rutile MgF2 (space group P42/mnm), +2% biaxial strain in the (110) plane by TM -> energy relative to the unstrained cell 5.632 meV/atom, mean in-plane stress, positive in tension 4.918 GPa
Sr3In2O6 (space group I4/mmm), -0.75% biaxial strain in the (001) plane by r2SCAN -> lattice constant a 4.095 Å, lattice constant c 20.55 Å, density 5.672 g/cm³, mean distance to the nearest neighbour 2.184 Å, shortest distance from O to its first shell of neighbours 2.075 Å, longest distance from O to its first shell of neighbours 2.090 Å
C4H9NO2Se (space group P-1, no. 2) by HSE06+D3(BJ) -> calculated band gap 5.13 eV
FeO (space group P63mc), on the lattice of CoO by PBEsol (remark: doubtful) -> mean distance to the nearest neighbour 1.824 Å, mean distance from the Fe site to its 4 nearest neighbours 1.889 Å
Sc2GeO4 (space group R-3m), at 1.5 GPa by r2SCAN -> lattice constant a 3.232 Å, lattice constant c 29.60 Å, density 4.215 g/cm³, mean distance to the nearest neighbour 2.148 Å, shortest distance from O to its first shell of neighbours 2.003 Å, longest distance from O to its first shell of neighbours 2.365 Å
Cu-Fe-Pd-Ni compound Cu3FePdNi3 (space group P4mm, no. 99) by EAM (force field) -> bulk modulus 136 GPa
platinum gold telluride Pt2AuTe6 (space group P-31m, no. 162) by LDA -> density of states within about 0.2 eV of the Fermi level 0.468 states/eV per atom
Ti-Co compound Ti3Co5 (space group Cmmm, no. 65) by LDA -> net moment 0.00 μB per atom
ordered CdS0.4Se0.6 (space group I4/mmm, no. 139), under uniaxial strain of -2.4% in the [001] direction by r2SCAN -> energy relative to the unstrained cell 4.575 meV/atom, uniaxial stress, positive in tension -2.752 GPa
strontium nickel ruthenium germanide SrNiRuGe2 (space group I-4m2, no. 119) by r2SCAN -> volume 18.6 Å³ per atom
yttrium copper arsenide Y2Cu4As5 (space group I4/mmm, no. 139) by HSE06 -> energy of formation -0.70 eV per atom
gold indium tin antimonide Au4In3Sn2Sb (space group P3m1, no. 156) by PBEsol -> energy of formation -0.19 eV per atom